DFT results

Q: What does r2SCAN on r2SCAN+rVV10 geometries give for a C atom (bonded to 3 H and N; one of 2 alike) of intact adsorbed SiMe3(NMe2) on bare amorphous Al2O3 (coverage 0.90 per nm²) (remark: one small patch, and a learned potential made the glass; at best metastable, as a reacted form is lower)?
A: The Bader charge of C (ground state) is 0.32 e, the Bader charge of C (with the core hole, counting its charge) is -0.80 e, the adsorbate's gain of Bader electrons with the core hole (which overstates the charge transfer) is 0.09 and the range of the initial-state C 1s shifts over the like atoms (highest less lowest) is 0.12 eV.

Q: What does HSE06 on r2SCAN geometries give for an O atom (bonded to 4 In; 2.80 Å from the defect) at interstitial H (charge -1; as H on metal; nearest metals In at 1.8 Å, In at 2.2 Å, In at 2.8 Å, In at 3.0 Å and In at 3.3 Å) in amorphous InZnO_x (In/Zn = 5/1) (remark: such values missed their lab check; a learned potential made the glass; the structure isn't a minimum in HSE06; usually not the lowest form at this charge)?
A: The quadrupole coupling C_Q of ¹⁷O is -2.00 MHz.

Task: estimate the DFT-r2SCAN result for a regular gallium–oxygen bond near the interface of SiO2 on the polar faces of GaN (0.0 Å into the GaN from interface 1, the Ga face, (0001), of GaN against SiO2, total charge 0, reaction: Ga-O + H2 → Ga-H + H-O) (remark: one path at one site in one model; an end point may not be fully relaxed; not checked against measurements).
Answer: energy of the initial state relative to the neutral site alone and H2 in the gas -0.03 eV, energy of the transition state relative to the neutral site alone and H2 in the gas 0.08 eV and energy of the final state relative to the neutral site alone and H2 in the gas -0.86 eV

Q: What does r2SCAN+rVV10//rev-vdW-DF2 give for the reaction Mo((CH3)3CN)2(N(CH3)2)2* → Mo((CH3)3CN)2(N(CH3)2)* + N(CH3)2* on Mo(321) precovered with 5.4 CO per nm² (1.67 nm² cell) (remark: the same calculation in rev-vdW-DF2 missed its lab check on clean surfaces' barriers; the barrier may be far too high, as the path may not begin at the reactant's lowest pose)?
A: The activation barrier from the adsorbed reactant is 0.61 eV, the energy of the transition state relative to the gas-phase reactant is -3.16 eV and the energy of the transition state less that on the clean surface, both relative to the gas is 2.02 eV.

Task: estimate the DD-r2SCAN result for the (Mg_Si + N_O) complex in low quartz (SiO2) (ground-state configuration in each charge state) (remark: the supercell may bias an open shell's anisotropy; not checked against measurements).
Answer: slope of the formation energy with tensile biaxial strain in the (001) plane (charge 0) 125 meV/%, slope of the formation energy with tensile strain under uniaxial stress along [100] (charge 0, minimum over orientations) -85 meV/% and slope of the formation energy with tensile strain under uniaxial stress along [100] (charge 0, maximum over orientations) 188 meV/%

Q: What does r2SCAN+rVV10 + harmonic transition-state theory on rescaled r2SCAN geometries and vibrations give for interstitial nitrogen diffusion in Ni3Al (Pm-3m) (at 1 bar N2, assuming a dilute solution and no compound formation) (remark: not checked against measurements; run without spin, though r2SCAN would give the crystal moments)?
A: The log10 of the permeability in atoms/(m s) (400 °C) is 3.7 and the log10 of the permeability in atoms/(m s) (800 °C) is 9.3.

Task: estimate the harmonic transition-state theory on RPBE//rev-vdW-DF2 result for CH3NHCH* dissociation to CH3NHC* + H* on the CoSi2(110) surface exposing both Co and Si.
Answer: log10 of the forward rate constant in s⁻¹ (200 °C) 6.0, log10 of the forward rate constant in s⁻¹ (300 °C) 7.4, log10 of the forward rate constant in s⁻¹ (400 °C) 8.4 and log10 of the backward rate constant in s⁻¹ (300 °C, per site at unit coverages) 8.9

Q: What does r2SCAN ΔSCF give for Si on Ga's site next to Zn on Ga's site in zinc-blende GaP (F-43m) (charge 0, atom: P with 1 Si at 2.26 Å, 2 Ga at 2.38 Å and 1 Zn at 2.39 Å, 2.3 Å from the defect) (remark: such values missed their lab check, which had only other elements; one k-point can split like atoms by about 0.3 eV)?
A: The core-level P 2p binding-energy shift (relative to the perfect crystal) is 0.12 eV, the initial-state part of the P 2p shift (relative to the perfect crystal) is 0.06 eV and the final-state (screening) part of the P 2p shift (relative to the perfect crystal) is 0.06 eV.

Q: What does r2SCAN+rVV10 give for HfCp(NMe2)3 adsorbed on bare InP(110) (coverage 0.68 per nm², intact)?
A: The net Bader charge on the adsorbate is 0.09 e and the vacuum level shift on adsorption is -1.14 eV.

Task: estimate the DD-r2SCAN result for N on S's site in zinc-blende ZnS (F-43m) (net spin 1 μB at charge +2 and 0 μB at charge +1) (remark: it has rearranged away from the named sites).
Answer: transition level above valence band (+2/+1) 0.34 eV and transition level below conduction band (+2/+1) 3.59 eV

Task: estimate the rev-vdW-DF2 result for an ordered monolayer of the carboxylic acid C7H6O2 (R-COOH → RCOO* + ½ H2, R = phenyl) on pristine (111) facet of Au (grafting density 4.58 molecules/nm², 2 per simulation cell) (remark: this kind of calculation missed its lab check; without the herringbone reconstruction).
Answer: monolayer thickness (from the uncoated surface's top atom to the molecules', not counting H) 7.0 Å

Task: estimate the PBEsol at r2SCAN's lattice result for S on O's site next to Ti on Hf's site in monoclinic HfO2 (P21/c) (charge +4, at a 3-fold site of O, C1 symmetry).
Answer: mean distance from S to 2 O neighbours (for the defect's S) 1.590 Å